DFT-r2SCAN gives ordered IrNiGe0.5Si0.5 (space group P4mm) a lowest optical phonon at the zone centre (negative if imaginary) of 72.97 cm⁻¹.

MACE-MPA-0 (machine-learned potential) gives CdZrO3 (space group R-3c) a lowest optical phonon at the zone centre (negative if imaginary) of -88.38 cm⁻¹.

HSE06+D3 predicts that C8O4Te2 (space group Pnnm) ((001) biaxial strain, ε = +2%) has a lowest optical phonon at the zone centre (negative if imaginary) of 20.56 cm⁻¹.

PET-OMat-S (machine-learned potential) gives Ag2HgSnSe2Te2 (space group C2) a lowest optical phonon at the zone centre (negative if imaginary) of 19.27 cm⁻¹.

DFT-PBEsol gives Au2InSn (space group P4/mmm) a lowest optical phonon at the zone centre (negative if imaginary) of 37.69 cm⁻¹.

PET-OMat-S (machine-learned potential) predicts that MoAu3Ni (space group C2/c) has a lowest optical phonon at the zone centre (negative if imaginary) of -33.86 cm⁻¹.

DFT (LDA) gives Li2CdSn (space group F-43m) a lowest optical phonon at the zone centre (negative if imaginary) of 134.8 cm⁻¹.

SevenNet-l3i5 (machine-learned potential) predicts that Na4Co3IrTe8 (space group R-3m) has a lowest optical phonon at the zone centre (negative if imaginary) of -76.74 cm⁻¹.

EAM (force field) gives TiCu3Al (space group Cmcm) a lowest optical phonon at the zone centre (negative if imaginary) of -43.15 cm⁻¹.

MACE-MPA-0 (machine-learned potential) gives Ti4Pd3Au (space group Pm) a lowest optical phonon at the zone centre (negative if imaginary) of 64.35 cm⁻¹.

HISS gives La2Au6Zn (space group P-3m1) a lowest optical phonon at the zone centre (negative if imaginary) of 45.95 cm⁻¹.

SevenNet-0 (machine-learned potential) predicts that In2Ga3As2Bi3 (space group Imm2) has a lowest optical phonon at the zone centre (negative if imaginary) of 28.21 cm⁻¹.